Computed values

At the transition-state theory on r²SCAN+rVV10 level, the reaction SiH4(g) → SiH3* + H* (dissociative adsorption) at the two atoms of one dimer (bare Ge and bare Ge) on clean Si(001)-2x1 surface whose first and second atomic layers are Ge (lateral cell area of 2.36 nm²) (remark: this method missed its lab check on barriers) shows a log₁₀ of the first-order rate constant for reaction from the adsorbed state, in s⁻¹, at 800 °C of 9.1. At the r²SCAN+rVV10 level, Si(110):H (one H atop each top-layer Si atom) at an added H coverage of 1.6 per nm² (A = 1.25 nm² per surface cell) (remark: a rebuilt layer, which a real surface needn't reach) shows a mean Bader charge before modification of surface Si bonded to 1 H of the added atoms of 0.33 e, a ⟨q_Bader⟩ after modification, surface Si coordinated by 1 added H of 1.01 e, a mean d(Si–Si) of intact back bonds, pre-modification, surface Si receiving 1 added H of 2.349 Å and a mean bond distance from surface Si carrying 1 added H to its back-bonded Si neighbors, intact bonds, after modification of 2.352 Å. According to RPBE on r²SCAN geometries, Li on Rh's site at the coherent twin boundary on (111) in Rh (Fm-3m) (remark: not checked against measurements) has a segregation energy at the site closest to the fault plane (negative = bound) of -0.115 eV. According to r²SCAN, interstitial nitrogen in α-quartz silica (charge +1, C1 symmetry, local vibrational mode: the only one, mainly a stretch of O-N) (remark: its lab check passed, but had no case like this) has a harmonic wavenumber shift Δν for ¹⁵N-for-¹⁴N substitution at the defect's nitrogen atom of -28.0 cm⁻¹ and a harmonic wavenumber shift Δν for ¹⁸O-for-¹⁶O substitution at one oxygen atom 1.21 Å from the defect's nitrogen of -42.5 cm⁻¹.